Computed values

Ti3NbB4 (No. 6), at a (010) biaxial strain of -2.4%, indices referred to the ordered structure's axes; DFT-PBEsol; density of states within about 0.4 eV of the Fermi level: 0.477 states/eV per atom
TiMoS4 (No. 187), neutral S(i), simulation box of 24 atoms; DFT (LDA); density of states within about 0.4 eV of the Fermi level: 0.225 states/eV per atom
NaCdO2 (No. 166); DFT-r2SCAN (remark: doubtful); density of states within about 0.4 eV of the Fermi level: 0.928 states/eV per atom
Ti2CN (No. 166), Zr(Ti), x_Zr = 25%; WC; density of states within about 0.4 eV of the Fermi level: 0.308 states/eV per atom
Hf2Zr2N3 (No. 160), Bi(Hf) (6-fold site), 1 of 8 replaced; vdW-DF-cx (remark: doubtful: the average over energy may be far from the value at the Fermi level itself, and can even change the other way); density of states within about 0.4 eV of the Fermi level: 0.430 states/eV per atom
alpha-tin(II) oxide (No. 129), Sb(Sn), x_Sb = 6.25%; DFT (LDA); density of states within about 0.4 eV of the Fermi level: 0.066 states/eV per atom
erlichmanite (osmium(IV) sulfide); DFT-PBEsol (remark: doubtful: the average over energy may be far from the value at the Fermi level itself, and can even change the other way); density of states within about 0.4 eV of the Fermi level: 0.057 states/eV per atom
Zr2CN (P4/mmm), B substituting for N, 1 in 8; DFT-PBE; density of states within about 0.4 eV of the Fermi level: 0.223 states/eV per atom
Mg2AgAu (No. 225); DFT (LDA); density of states within about 0.4 eV of the Fermi level: 0.274 states/eV per atom
SrCd (Pm-3m); PBEsol+SOC; density of states within about 0.4 eV of the Fermi level: 0.736 states/eV per atom
Ti2TaWSi4 (No. 25); DFT-PBEsol; density of states within about 0.4 eV of the Fermi level: 0.474 states/eV per atom
tungsten monoboride (WB) (No. 15), neutral B(i), simulation box of 32 atoms; DFT-r2SCAN; density of states within about 0.4 eV of the Fermi level: 0.286 states/eV per atom
BaSrCa8 (No. 83), neutral H(i), simulation box of 30 atoms; DFT-PBEsol; density of states within about 0.4 eV of the Fermi level: 1.228 states/eV per atom
rock salt indium mononitride (No. 225), Si(N), x_Si = 12.5%; DFT-PBE (remark: doubtful); density of states within about 0.4 eV of the Fermi level: 0.272 states/eV per atom
Ru2Si (No. 62); DFT-r2SCAN; density of states within about 0.4 eV of the Fermi level: 0.736 states/eV per atom
Hf4ZrC5 (No. 166), W(Hf) (site 1 of 2), x_W = 25%; TPSS; density of states within about 0.4 eV of the Fermi level: 0.213 states/eV per atom
LiIn (No. 221), neutral Va(In), simulation box of 32 atoms; DFT-PBEsol; density of states within about 0.4 eV of the Fermi level: 0.327 states/eV per atom
Sn6Ge3Si5 (No. 1), Mg(Sn) (site 5 of 6), 1 of 12 replaced; DFT-PBEsol; density of states within about 0.4 eV of the Fermi level: 0.166 states/eV per atom
beta-ZrSi (Cmcm), neutral O interstitial, 24-atom cell; DFT (LDA); density of states within about 0.4 eV of the Fermi level: 0.362 states/eV per atom
Mg7V (No. 225); WC (remark: not the ground state); density of states within about 0.4 eV of the Fermi level: 0.667 states/eV per atom; spin polarisation near the Fermi level: 1.69 %; largest spin moment on one atom: 2.589 μB
CrHf2CN2 (No. 156), neutral Cr(Hf) (next to 3 C and 3 N), simulation box of 24 atoms; DFT-r2SCAN; density of states within about 0.4 eV of the Fermi level: 0.308 states/eV per atom; spin polarisation near the Fermi level: 27.66 %; net spin moment of the cell: 12.11 μB; largest spin moment on one atom: 2.323 μB
copper aluminium ditelluride (CuAlTe2) (No. 166), neutral Cu(Al), simulation box of 28 atoms; PBE+D3; density of states within about 0.4 eV of the Fermi level: 0.450 states/eV per atom
rutile VO2 (P42/mnm), W substituting for V, 1 in 8; DFT-r2SCAN; density of states within about 0.4 eV of the Fermi level: 0.348 states/eV per atom; spin polarisation near the Fermi level: 99.39 %; net spin moment of the cell: 9.001 μB; largest spin moment on one atom: 1.451 μB
Nb4AlC3 (P63/mmc), Hf substituting for Nb (3-fold site), 12.5% Hf; DFT-PBE; density of states within about 0.4 eV of the Fermi level: 0.249 states/eV per atom